Computed values

We ran DFT-PBEsol on Zn_Si (6-fold site) in Nb10Si7 in P-31m, no. 162 (1 of 14 replaced) and found that its density of states within about 0.4 eV of the Fermi level is 0.507 states/eV per atom.
We ran DFT-HSE06 on Se_O (site 2 of 3) in BaO3PtSr in C2/m, no. 12 (1 of 18 replaced) and found that its substitution energy is 2.48 eV.